Calculated properties

formula	space group	functional	result
tetragonal MnCs2F5	P4/mmm, tetragonal	r2SCAN+U	mean atoms-in-molecules (AIM) charge on Cs 0.93 e; mean atoms-in-molecules (AIM) charge on Mn 2.02 e; mean atoms-in-molecules (AIM) charge on F -0.78 e
monoclinic Ni3P4O14	P2_1/c, monoclinic	r2SCAN+U	mean atoms-in-molecules (AIM) charge on Ni 1.52 e; mean atoms-in-molecules (AIM) charge on P 3.88 e; mean atoms-in-molecules (AIM) charge on O -1.44 e
monoclinic Pd5Se	C2/m, monoclinic	DFT-r2SCAN	mean atoms-in-molecules (AIM) charge on Pd 0.00 e; mean atoms-in-molecules (AIM) charge on Se -0.01 e
tetragonal RuFeCaAs2	I-4m2, tetragonal	DFT-r2SCAN	mean atoms-in-molecules (AIM) charge on Ca 1.45 e; mean atoms-in-molecules (AIM) charge on Fe 0.53 e; mean atoms-in-molecules (AIM) charge on Ru -0.32 e; mean atoms-in-molecules (AIM) charge on As -0.83 e
monoclinic Ba2As2Se5	P2_1, monoclinic	r2SCAN+rVV10	mean atoms-in-molecules (AIM) charge on Ba 1.47 e; mean atoms-in-molecules (AIM) charge on As 0.50 e; mean atoms-in-molecules (AIM) charge on Se -0.79 e
monoclinic VTiNiS4	Cm, monoclinic	DFT-r2SCAN	mean atoms-in-molecules (AIM) charge on Ni 0.81 e; mean atoms-in-molecules (AIM) charge on Ti 1.77 e; mean atoms-in-molecules (AIM) charge on V 1.44 e; mean atoms-in-molecules (AIM) charge on S -1.00 e
monoclinic V2MgO4	Cm, monoclinic	r2SCAN+U	mean atoms-in-molecules (AIM) charge on Mg 1.75 e; mean atoms-in-molecules (AIM) charge on V 1.93 e; mean atoms-in-molecules (AIM) charge on O -1.40 e
tetragonal Au4Ag4Ge	I4/mmm, tetragonal	DFT-r2SCAN	mean atoms-in-molecules (AIM) charge on Ag 0.17 e; mean atoms-in-molecules (AIM) charge on Au -0.23 e; mean atoms-in-molecules (AIM) charge on Ge 0.23 e
tetragonal AuCoMn2	P4/mmm, tetragonal	DFT-r2SCAN	mean atoms-in-molecules (AIM) charge on Mn 0.68 e; mean atoms-in-molecules (AIM) charge on Co -0.41 e; mean atoms-in-molecules (AIM) charge on Au -0.96 e
hexagonal Zr6Si2P	P-62m, hexagonal	DFT-r2SCAN	mean atoms-in-molecules (AIM) charge on Zr 1.01 e; mean atoms-in-molecules (AIM) charge on Si -1.97 e; mean atoms-in-molecules (AIM) charge on P -2.12 e
monoclinic U2AgK2Se6	C2/m, monoclinic	r2SCAN+rVV10	mean atoms-in-molecules (AIM) charge on K 0.81 e; mean atoms-in-molecules (AIM) charge on Ag 0.42 e; mean atoms-in-molecules (AIM) charge on U 2.00 e; mean atoms-in-molecules (AIM) charge on Se -1.01 e
monoclinic SnBa2AsP	P2_1/m, monoclinic	r2SCAN+rVV10	mean atoms-in-molecules (AIM) charge on Ba 1.29 e; mean atoms-in-molecules (AIM) charge on Sn 0.19 e; mean atoms-in-molecules (AIM) charge on As -1.47 e; mean atoms-in-molecules (AIM) charge on P -1.30 e
In3CrZr3S8	P21/m	DFT-r2SCAN	mean atoms-in-molecules (AIM) charge on In 0.64 e; mean atoms-in-molecules (AIM) charge on Cr 1.40 e; mean atoms-in-molecules (AIM) charge on Zr 2.06 e; mean atoms-in-molecules (AIM) charge on S -1.18 e
monoclinic Al2Ba3Ge4	C2/m, monoclinic	DFT-r2SCAN	mean atoms-in-molecules (AIM) charge on Ba 1.19 e; mean atoms-in-molecules (AIM) charge on Al 1.43 e; mean atoms-in-molecules (AIM) charge on Ge -1.61 e
triclinic CuC2NH2Br	P-1, triclinic	r2SCAN+rVV10	mean atoms-in-molecules (AIM) charge on Cu 0.57 e; mean atoms-in-molecules (AIM) charge on C 0.53 e; mean atoms-in-molecules (AIM) charge on N -1.30 e; mean atoms-in-molecules (AIM) charge on H 0.11 e; mean atoms-in-molecules (AIM) charge on Br -0.56 e
cubic CsTe2O6	Fd-3m, cubic	DFT-r2SCAN	mean atoms-in-molecules (AIM) charge on Cs 0.91 e; mean atoms-in-molecules (AIM) charge on Te 3.22 e; mean atoms-in-molecules (AIM) charge on O -1.23 e
La5Pt6	Cmmm	DFT-r2SCAN	mean atoms-in-molecules (AIM) charge on La 1.56 e; mean atoms-in-molecules (AIM) charge on Pt -1.30 e
monoclinic Tl4TeIF	P2_1/m, monoclinic	r2SCAN+rVV10	mean atoms-in-molecules (AIM) charge on Tl 0.55 e; mean atoms-in-molecules (AIM) charge on Te -0.79 e; mean atoms-in-molecules (AIM) charge on I -0.61 e; mean atoms-in-molecules (AIM) charge on F -0.79 e
KLiPbS2	C2/m	r2SCAN+rVV10	mean atoms-in-molecules (AIM) charge on K 0.81 e; mean atoms-in-molecules (AIM) charge on Li 0.87 e; mean atoms-in-molecules (AIM) charge on Pb 0.89 e; mean atoms-in-molecules (AIM) charge on S -1.28 e
Ce2O3	P-3m1	r2SCAN+U	mean atoms-in-molecules (AIM) charge on Ce 2.08 e; mean atoms-in-molecules (AIM) charge on O -1.38 e
monoclinic C10H10V	P2_1/c, monoclinic	r2SCAN+rVV10	mean atoms-in-molecules (AIM) charge on V 1.27 e; mean atoms-in-molecules (AIM) charge on C -0.20 e; mean atoms-in-molecules (AIM) charge on H 0.07 e
triclinic C7H11MnN5O7	P-1, triclinic	r2SCAN+rVV10	mean atoms-in-molecules (AIM) charge on Mn 1.59 e; mean atoms-in-molecules (AIM) charge on C 1.20 e; mean atoms-in-molecules (AIM) charge on O -1.28 e; mean atoms-in-molecules (AIM) charge on N -1.32 e; mean atoms-in-molecules (AIM) charge on H 0.50 e
cubic IrFeMnTa	F-43m, cubic	DFT-r2SCAN	mean atoms-in-molecules (AIM) charge on Ta 1.35 e; mean atoms-in-molecules (AIM) charge on Mn 0.66 e; mean atoms-in-molecules (AIM) charge on Fe -0.24 e; mean atoms-in-molecules (AIM) charge on Ir -1.77 e
tetragonal Zn2Na2O3	P4_32_12, tetragonal	DFT-r2SCAN	mean atoms-in-molecules (AIM) charge on Na 0.86 e; mean atoms-in-molecules (AIM) charge on Zn 1.21 e; mean atoms-in-molecules (AIM) charge on O -1.38 e